Simulation summary

We ran DFT (r2SCAN) on monoclinic Sr$_2$Pd$_2$Al in No. 15 and found that its quadrupole coupling size (Pd) is 162 MHz, its highest NQR line (Pd) is 43.2 MHz, its field gradient Vzz (Al) is -1.29 ×10²¹ V/m², its field gradient's asymmetry (Al) is 0.40, its quadrupole coupling size (Al) is 4.56 MHz and its highest NQR line (Al) is 1.33 MHz.

When tetragonal BaSr$_2$Mg$_2$ in No. 127 is calculated with DFT (r2SCAN), the quadrupole coupling size (Sr) is 24.1 MHz, the highest NQR line (Sr) is 3.99 MHz, the field gradient Vzz (Mg) is -0.38 ×10²¹ V/m², the field gradient's asymmetry (Mg) is 0.47, the quadrupole coupling size (Mg) is 1.85 MHz and the highest NQR line (Mg) is 0.533 MHz.

When tetragonal HfTiMnCo in No. 99 is calculated with DFT (r2SCAN), the quadrupole coupling size (Ti) is 5.45 MHz, the highest NQR line (Ti) is 1.17 MHz, the field gradient Vzz (Mn) is 1.98 ×10²¹ V/m², the field gradient's asymmetry (Mn) is 0.00, the quadrupole coupling size (Mn) is 15.8 MHz and the highest NQR line (Mn) is 4.73 MHz.

We ran r2SCAN+rVV10 on orthorhombic Lu(OH)$_2$Cl in No. 62 and found that its quadrupole coupling size (Cl) is 10.8 MHz and its highest NQR line (Cl) is 5.63 MHz.

When SrCuGaGe2 in I-4m2 is calculated with DFT (r2SCAN), the quadrupole coupling size (Cu) is 11.0 MHz, the highest NQR line (Cu) is 5.49 MHz, the field gradient Vzz (Ga) is -5.01 ×10²¹ V/m², the field gradient's asymmetry (Ga) is 0.00, the quadrupole coupling size (Ga) is 20.7 MHz and the highest NQR line (Ga) is 10.4 MHz.

When orthorhombic CaAu$_4$Al in No. 63 is calculated with DFT (r2SCAN), the quadrupole coupling size (Al) is 6.54 MHz and the highest NQR line (Al) is 1.75 MHz.

When monoclinic BaAu$_2$GeSe$_2$S$_2$ in No. 5 is calculated with r2SCAN+rVV10, the quadrupole coupling size (Ge) is 4.86 MHz, the highest NQR line (Ge) is 0.772 MHz, the field gradient Vzz (Se) is -28.9 ×10²¹ V/m², the field gradient's asymmetry (Se) is 0.85, the field gradient Vzz (S) is -12.5 ×10²¹ V/m² and the field gradient's asymmetry (S) is 0.89.

When TaV2Al in P4/mmm is calculated with DFT (r2SCAN), the quadrupole coupling size (V) is 3.58 MHz, the highest NQR line (V) is 0.700 MHz, the field gradient Vzz (Al) is 1.35 ×10²¹ V/m², the field gradient's asymmetry (Al) is 0.00, the quadrupole coupling size (Al) is 4.79 MHz and the highest NQR line (Al) is 1.44 MHz.